Compound  Space group  Theory  Computed energy band gap [eV]
Hf2VSe3Te3  P3m1  rSCAN  0.00